Formula, Space group, Case, Method, Remark, Result
Cu(110) with one top-layer Cu atom replaced by Rh, -, -, RPBE on rescaled rev-vdW-DF2 geometries, the same calculation in rev-vdW-DF2 missed its lab check on pure metals, E_f(Rh_Cu) with respect to solid Rh and Cu 0.54 eV; segregation energy relative to the equivalent site 3.7 Å below the surface (negative if this site is favored) 0.63 eV
silicon replacing aluminum at a Σ5 (210)[001] symmetrical tilt boundary in CsCl-structured NiAl, -, 1.36 solutes per nm² of boundary, r2SCAN + Landauer transport, this method missed its lab check on pure metals' clean boundaries; may not be converged, ΔRA relative to the clean boundary 0.033 fΩ m²; resistance–area product (RA) 0.850 fΩ m²; mean probability of electron backscattering at the interface 46.4 %; Landauer conductance per unit area 0.5455 ×10¹⁵ S/m²
zircon-type ZrSiO4, -, W_Zr, r2SCAN with HSE06 band edges, "spin-orbit coupling matters here, and is left out; less sure for a partly filled d or f shell; the host's gap may be too narrow", trap level Et − Ev (+/2+) 2.68 eV; trap depth Ec − Et (+/2+) 3.77 eV; trap level Et − Ev (0/+) 3.99 eV; donor ionization energy (0/+) 2.46 eV
bond scission in CHCC* to give CH* and C2* on the ScSi(010) facet, -, -, non-spin-polarized r2SCAN+rVV10//rev-vdW-DF2 in VASP, the same calculation in rev-vdW-DF2 missed its lab check; these minima needn't be the lowest, forward energy barrier measured from the nearest reactant-side minimum along the reaction path 1.050 eV; reverse activation energy relative to the adjacent product-side local minimum 1.047 eV
"single iridium adatom at the B-type step edge, with its triangular microfacet, on silver (111)", -, -, transition-state theory on PBEsol with r2SCAN+rVV10's prefactor, "the same calculation in r2SCAN+rVV10 missed its lab check on barriers; the adatom is metastable, as it's lower once it enters or rearranges the surface; functionals disagree on its spin; only a scale, as the barrier is under 3 kT", on-terrace surface-diffusion hopping rate per path at 250 °C 1.3e+11 s⁻¹; on-terrace surface-diffusion hopping rate per path at 400 °C 2.1e+11 s⁻¹
the transition state of the gas-phase protolysis SiF4 + (CH3)2NNH2 → SiF3NHN(CH3)2 + HF, -, singlet path, ωB97X-D3(BJ), -, forming H–F bond length 1.15 Å; MBO of the forming H–F bond 0.50
wurtzite gallium mononitride, "P6_3mc, #186", "(Mg_Ga–Li_Ga) defect complex, net magnetization 2 μB (q = +1), 1 μB (q = 0)", HISS + one-dimensional multiphonon theory with HSE06 coupling, "the same atoms are lower as another defect; other routes probably dominate; such values missed their lab check badly, and real capture can be far faster", "σn (direct multiphonon, 300 K, q = +1) 1.3e-24 cm²; direct NMP hole capture cross section, 300 K, charge state 0 1.5e-16 cm²"
SiF4 adsorbed on Si-terminated Mo5Si3(110), -, -, rev-vdW-DF2, -, F–Si bond distance in the adsorbate 1.57 Å
SiH3CH3* → CH3* + SiH3* step on Si-terminated tetragonal-phase MoSi2(112) at a pre-coverage of 16.9 Si nm⁻², -, periodic surface cell of 1.24 square nanometres, harmonic transition-state theory on rev-vdW-DF2, "this method missed its lab check on clean surfaces' barriers; the surface itself rearranges; the layer rearranges into a lower form than its reference; the layer has a lower arrangement that the search missed; counts from the reactant's rearranged layer; the top may be too high, as its layer is in a higher form than the reactant's", base-10 logarithm of the forward reaction rate constant in s⁻¹ at 200 °C -3.8; base-10 logarithm of the forward reaction rate constant in s⁻¹ at 300 °C -1.1; base-10 logarithm of the forward reaction rate constant in s⁻¹ at 400 °C 0.7
amorphous Ga-Zn oxide (Ga:Zn = 1:5), -, "O atom (neighbours Ga at 1.89 Å (which has 5 O), Zn at 1.90 Å (4 O), Zn at 1.94 Å (4 O); 3.25 Å from the defect) at an O vacancy holding two H (charge 0; as two H on metals; the missing O was bonded to 1 Ga and 3 Zn; nearest metals Zn at 1.6 Å, Ga at 2.0 Å, Zn at 2.2 Å, Zn at 2.3 Å and Ga at 3.3 Å)", HSE06 ΔSCF on r2SCAN geometries, not checked against measurements; a learned potential made the glass, ΔEB(O 1s) with respect to the pristine-film O average -0.36 eV
amorphous phase of In-Ga-Zn-O with 1:3:2 cation stoichiometry, -, "Zn atom (neighbours O at 1.93, 1.94 and 2.05 Å; H at 1.62 Å; nearest metal Ga at 3.11 Å; 1.62 Å from the defect) at an O vacancy holding one H (charge -1; as H on metal; the missing O was bonded to 2 Ga and 1 Zn; nearest metals Ga at 1.5 Å, Ga at 1.7 Å, Zn at 2.3 Å, Ga at 3.2 Å and Ga at 3.3 Å)", r2SCAN ΔSCF, "not checked against measurements; a learned potential made the glass; metals trap two of the electrons, and in HSE06 such forms are almost never as stable as charge +1; without the cell's charged background, about 0.2 eV higher per unit of positive charge", ΔEB(Zn 2p) with respect to the pristine-film Zn average -0.26 eV
Ni(CO)2* dissociation to Ni(CO)* and CO* on the Si-terminated NiSi2(111) surface at a precoverage of 15.6 Ni nm⁻², -, periodic surface cell of 1.15 square nanometres, optB88-vdW//rev-vdW-DF2, the same calculation in rev-vdW-DF2 missed its lab check on clean surfaces' barriers, "activation energy from the adsorbed reactant 0.63 eV; Ea,rev (from separately adsorbed products) 0.46 eV; difference in gas-referenced transition-state energy between the covered and clean surfaces (covered − clean) -0.65 eV"
antiparallel bilayer of Bi2SeTe2 in AbCaB CbAcB stacking, -, "stacking listed bottom to top, anions in uppercase", HSE06 on r2SCAN+rVV10 geometries, not checked against measurements, atom-averaged electrostatic potential of the upper layer minus that of the lower layer 37.7 mV
fluorine-passivated α-Al2O3(0001) with 15.3 fluorine atoms per nm², -, "ligand transfer F* + TiCl4 → Cl* + TiFCl3, which hands Cl to a top Al atom (originally bonded to 3 O and 3 F; already with 1 Cl in place of as many F), in-plane supercell area: 1.37 nm2", r2SCAN+rVV10, not checked against measurements; a surface atom is also pulled from its site, "reaction energy from the separated reactants to the adsorbed products, before desorption 1.62 eV"
N vacancy near the interface of SiO2 on Si3N4 (model 2), -, "6.3 Å deep in the a-Si3N4 layer measured from interface 2, bonded to 3 Si", HSE06, one site in one model; a metastable level; the glass itself may hold the carrier; the defect moves or rebonds away from this site; not converged with the cell's size; this method missed its lab check, "(-1/-2) charge transition level above the a-Si3N4 VBM 4.23 eV; separation between the amorphous Si3N4 conduction-band edge and the -1/-2 trap level, EC − Et 0.22 eV; (-1/-2) charge transition level above the a-SiO2 VBM 6.83 eV; separation between the amorphous SiO2 conduction-band edge and the -1/-2 trap level, EC − Et 0.64 eV; (-2/-3) charge transition level above the a-Si3N4 VBM 3.96 eV; separation between the amorphous Si3N4 conduction-band edge and the -2/-3 trap level, EC − Et 0.48 eV"
"silanol-terminated SiO2 (α-cristobalite, (101) face) with 4.9 single ≡Si–OH sites per nm²", -, "O atom (in C5H5O3Ru; bonded to 2 O) of the adsorbed product of the step O-Ru(C5H5)* + O3 → O-Ru(C5H5O3)* (earlier: RuCp2 binds at O-H and loses Cp as CpH), 0.61 nm⁻² coverage", r2SCAN ΔSCF on r2SCAN+rVV10 geometries, "not checked against measurements; the product may have lower forms; less sure, as electrons probably drifted into a level that the hole pulls down", core-level O 1s binding-energy shift relative to O bonded to 2 O in gaseous O3 -7.07 eV; final-state shift ΔEf of the O 1s level relative to O bonded to 2 O in gaseous O3 -2.31 eV